Within PBEsol, the band of the O-H stretch of weakly hydrogen-bonded OH bonded to Si (the lower in wavenumber of 2 such; 2 modes per cell) at the reacting site before the step O-H* + SiMe3(NC4H8) → O-SiMe2(NC4H8)* + CH4 on α-cristobalite SiO2(101) surface with 4.9 single silanol groups per nm² (cell area 1.6 nm²) is found to have a mean length of the stretching bonds of 0.985 Å.

The reaction Cl(surface) + 1/2 F2(g) → F(surface) + 1/2 Cl2(g) on Ge(100)-(2×1), with one Cl on each dimer atom, after replacing 3.1 Cl per nm² by F (1.28 nm² cell) was studied in rev-vdW-DF2//r2SCAN+rVV10 (remark: r2SCAN+rVV10 missed its lab check on metals), where its mean reaction energy (from zero up to this coverage) equals -1.48 eV.

Within DD-PBE0 on HSE06 geometries, the Al_{Ga}-Li_{Ga} complex in β-gallium oxide (C2/m) (charge 0, spin 1, on the Ga site with 4 O at a mean 1.84 Å and the Ga site with 6 O at a mean 2.00 Å, about C1 symmetry, nucleus: Ga with 4 O at 1.81 to 1.90 Å, 4.69 Å from the atom with the most spin) (remark: the isotropic part lacks core polarization) is found to have an isotropic ⁶⁹Ga hyperfine coupling a of -39.7 MHz and an axial ⁶⁹Ga hyperfine coupling b (A∥ = a + 2b) of 0.68 MHz.

The ligand transfer F* + HBr → Br* + HF, which hands Br to a top Ca atom (originally bonded to 7 F) on CaF2(111) surface (1.52 nm² surface cell) was studied in HSE06-D3(BJ)//r2SCAN+rVV10 (remark: not checked against measurements), where its reaction energy (from the separated reactants to the separated products) equals -0.45 eV, its reaction energy (from the separated reactants to the adsorbed products, before desorption) equals -0.80 eV and its desorption energy of the gaseous product equals 0.35 eV.

Within optB88-vdW on rev-vdW-DF2 geometries, an ordered monolayer of the sulfonic acid C12H26O3S (R-SO3H → RSO3* + H*, R = dodecyl, H* on a surface anion) on bare rutile SnO2(110) (2.33 molecules per nm², 1 per cell) (remark: this kind of calculation missed its lab check; sensitive to the slab's thickness; such changes were mostly too negative) is found to have a change in work function on coating (the step in the vacuum level, with no band bending) of -1.22 eV.

Within rev-vdW-DF2//r2SCAN+rVV10, Si2H6/wz-ZnO(10-10) (clean) (coverage 0.75 per nm², reacted: split into Si2H4 (on O and Zn) and 2 × H (on Zn), 2 Si-H bonds opened) (remark: not checked against measurements; other products may be lower) is found to have a reactive adsorption energy from the gas (negative if exothermic) of -2.23 eV.

The Sn_{Ga}-Vac_{N} complex in gallium nitride (most favourable atomic arrangement for each defect charge) was studied in HSE06 (remark: not checked against measurements), where its lowest principal value of the elastic dipole (positive if it expands the crystal) (charge 0) equals -1.8 eV, its middle principal value of the elastic dipole (positive if it expands the crystal) (charge 0) equals 2.0 eV and its highest principal value of the elastic dipole (positive if it expands the crystal) (charge 0) equals 15.7 eV.

an O vacancy with added F near the interface of Al2O3 on As-terminated In0.5Ga0.5As(001) (1.8 Å into the amorphous Al2O3 from interface 1, the upper As-terminated (001) face of In0.5Ga0.5As against Al2O3) was studied in r2SCAN (remark: one site in one model; not checked against measurements), where its passivation reaction energy (negative if exothermic) exchanging atoms with F2 molecules (Fermi level at mid-gap of In0.5Ga0.5As) equals -5.32 eV and its passivation reaction energy (negative if exothermic) from HF, releasing 1/2 H2 (Fermi level at mid-gap of In0.5Ga0.5As) equals -2.50 eV.

Within HISS, an O vacancy near the SiO2/polar-GaN interfaces (3.0 Å into the amorphous SiO2 from interface 1, the Ga face, (0001), of GaN against SiO2, total charge 0, reaction: among the atoms of Si-Si + a free H atom, a step that breaks Ga-O and forms Si-H) (remark: one path at one site in one model; the start was held apart, and is no minimum; not checked against measurements) is found to have a reaction energy (final less initial state) of -0.70 eV.

Within HSE06 on r2SCAN geometries, a Zn atom (bonded to 3 O and 1 H; to 4 O without the defect; 1.60 Å from the defect) at an O vacancy holding one H (charge -1; as H on metal; the missing O was bonded to 1 In and 3 Zn; nearest metals Zn at 1.6 Å, Zn at 1.9 Å, In at 2.1 Å, Zn at 2.5 Å and Zn at 3.1 Å) in amorphous In-Zn mixed oxide with a molar In-to-Zn ratio of 1:5 (remark: such values missed their lab check; a learned potential made the glass; it may ionize in a larger cell; metals trap two of the electrons, and in HSE06 such forms are almost never as stable as charge +1) is found to have a quadrupole coupling C_Q of ⁶⁷Zn of 13.5 MHz.

Within rev-vdW-DF2//r2SCAN+rVV10, the removal of one surface atom as Ag(g) on S adsorbed on clean Ag(111), coverage 13.9 nm⁻² (0.86 nm² surface cell) (remark: not checked against measurements; a rebuilt layer, which a real surface needn't reach; an upper bound) is found to have a removal energy (at the easiest site found, with any ligands taken from the surface) of 2.72 eV.

Within LAK ΔSCF on r2SCAN geometries, a Ti atom (bonded to 6 N at 1.77 to 2.41 Å; bonded to the added N; in the electrode's outer plane) at N on O's site (1.9 Å into the amorphous Al2O3 from the electrode's outer plane) in a stack of TiN(001)/a-Al2O3/TiN(001) stack with 5.2 extra O atoms per nm² (remark: atoms' shifts narrowly missed their lab check; one small model of the interface; the stack has a lower, rebuilt form) is found to have a core-level Ti 2p3/2 binding energy (from the Fermi level, calibrated to one measured line) of 455.30 eV and a core-level Ti 2p binding-energy shift (relative to the mean line inside the electrode without the defect) of 0.39 eV.